Calculated properties

According to DFT (r2SCAN), a random alloy of Sc5Si0.75Sn2.25 (P63/mcm) has a heat of mixing of 15.6 meV per atom, an enthalpic interaction parameter of 0.222 eV per shared site, a density ρ of 4.74 g cm⁻³ and a volume expansion relative to Vegard's rule of 0.2 %.
According to hybrid DFT (HSE06), interstitial Ti in monoclinic HfO2 (P21/c) has a FWHM at room temperature of the luminescence from hole capture by a centre of charge +2 of 0.64 eV.
At the DFT (r2SCAN) level, Bi2 O10 Se3(100) surface (C2/c, monoclinic) (O-terminated, with O and Bi beneath) shows a vertical relaxation of surface oxygen (negative towards the centre of the slab) of 0.01 Å.
At the DFT (r2SCAN) level, Ba1 Co1 S2(010) surface (P1̄, triclinic) (S-terminated, with Ba beneath) shows a vertical relaxation of surface sulfur (negative towards the centre of the slab) of 0.01 Å.
At the r2SCAN with HSE06 band edges level, interstitial H in Ba₂CaWO₆ (barium calcium tungstate) (I4/m, tetragonal) (remark: further charges may be stable) shows a number of unpaired electrons in the +1 charge state of 0.00 and a number of unpaired electrons in the 0 charge state of 1.
According to r2SCAN+rVV10, Bi1 Si1 Te3(0001) surface (R3̄, rhombohedral) (terminated by 3 Te, with Si beneath) has a theoretical Eg,surf of 1.02 eV.
At the r2SCAN with HSE06 band edges level, Al on Mg's site in ilmenite-type MgGeO3 (R-3) (in the growth that favours it most) (remark: further charges may be stable) shows a formation energy in the +1 charge state with the Fermi level at the valence band maximum of -2.96 eV and a formation energy in the -1 charge state with the Fermi level at the valence band maximum of 8.74 eV.
According to hybrid DFT (HSE06), the (001) facet of CoSb₂O₆ (cobalt antimonate) (P4₂/mnm, tetragonal) (CoO₂-terminated, with SbO₂ beneath, from the bulk band edges) has a CBM depth below vacuum of 4.95 eV.
According to hybrid DFT (HSE06), interstitial H in α-zinc metaphosphate has a (+1/−1) thermodynamic transition level above the valence band edge of 4.84 eV and a (+1/−1) thermodynamic transition level below the conduction band edge of 2.24 eV.
At the DFT (r2SCAN) level, the (010) surface of ZrGe2 (Cmcm) (ending in Ge over Zr) shows a surface formation energy of 1.36 J/m^2.
At the DFT (r2SCAN) level, Hf1 N1 Zr3(010) surface (Pmn2₁, orthorhombic) (HfZr-terminated, with 2 Zr beneath) shows a surface formation energy of 1.78 J/m^2.
According to hybrid DFT (HSE06), the (11-1) surface of Sr3Ta2O8 (C2/c) (ending in Sr (out of SrO) over O (out of SrO) and O, from the bulk band edges) has an ionisation energy of 5.74 eV.
According to r2SCAN+rVV10, Ag2 Ga2 Se3 Te1(110) surface (C2, monoclinic) (Se-terminated, with Ga beneath, from the bulk band edges) has a CBM depth below vacuum of 4.87 eV.
At the DFT (r2SCAN) level, Ho3 Pt1(100) surface (Pnma, orthorhombic) (Ho-terminated, with Pt beneath) shows a mean in-plane tensile surface stress of 1.2 N/m.
According to DFT (r2SCAN), C on As's site next to a vacancy of Al in zinc-blende AlAs (F-43m) (remark: C_As–v_Al can rearrange into a lower defect; v_Al can rearrange into a lower defect) has an E_bind for C_As⁻¹ + V_Al⁰ ⇌ (C_As–V_Al)⁻¹ (energy cost of separating the pair) of -0.25 eV, an E_bind for C_As⁻¹ + V_Al⁻¹ ⇌ (C_As–V_Al)⁻² (energy cost of separating the pair) of -0.49 eV and an E_bind for C_As⁻¹ + V_Al⁻² ⇌ (C_As–V_Al)⁻³ (energy cost of separating the pair) of -0.73 eV.
At the DFT (r2SCAN) level, an isolated Mn solute atom in La4 Rh3 (I4̄3d, cubic) (remark: it replaces La) shows a solution enthalpy at the solid solubility limit of 0.96 eV, a solute misfit volume of -16.4 Å³ per solute atom and an impurity magnetic moment of 4.2 μB.
At the DFT (r2SCAN) level, the (10-10) surface of LaCo6Si4 (P-6m2) (ending in half a plane of La over Co and, on the other side, ending in half a plane of La over 2 Co) shows a γ_avg of 2.02 J/m^2 and an azimuthally averaged mean surface stress (tensile > 0) of 1.6 N/m.
At the r2SCAN+rVV10 level, I4 Li1 Sn1 (C2/m, monoclinic) shows an energy of exfoliation of 12.5 meV/Å², an energy per atom required to isolate a layer from the bulk of 64 meV per atom, an exfoliation energy for a more favorable stacking order of 13.8 meV/Å², a monolayer density of states at the Fermi level of 0.61 per eV per atom and a monolayer work function of 5.70 eV.
At the DFT (r2SCAN) level, Sn migration by the interstitial mechanism in Si (Fd-3m) (diamond-cubic, charge 0) (remark: In r2SCAN a form with the displaced host atom further from the guest, or the host further rearranged, lies up to 0.1 eV below the lowest compact form) shows a 3D migration energy barrier Em of 0.73 eV.
According to PBE0, the N–N complex (N_O–N_O) in sinoite (disilicon dinitride oxide) has a metastable (0/−1) thermodynamic transition level above the valence band edge of 3.14 eV and a metastable (−1/−2) thermodynamic transition level above the valence band edge of 3.08 eV.
At the r2SCAN with HSE06 band edges level, a F atom occupying an O lattice site in BaGe₂O₅ (barium digermanate) (Cmce, orthorhombic) (8e (0.25, 0.25, 0.25)) shows a (+1/0) thermodynamic transition level above the valence band edge of 3.88 eV and a (+1/0) thermodynamic transition level below the conduction band edge of 0.02 eV.
At the r2SCAN+rVV10 with HSE06 band edges level, a Hg vacancy in As4 Hg1 Mg1 Sn2 (I4̄, tetragonal) (growth conditions most conducive to defect formation) (remark: further charges may be stable) shows a defect formation energy at mid-gap of 1.90 eV.
According to DFT (r2SCAN), gamma-tin nitride(100) surface (terminated by half a layer of Sn, with 2 N beneath) has a mean in-plane tensile surface stress of 1.1 N/m.
According to hybrid DFT (HSE06), LTO lanthanum cuprate(110) surface (La-terminated, with O beneath, from the bulk band edges) has a CBM depth below vacuum of 0.44 eV.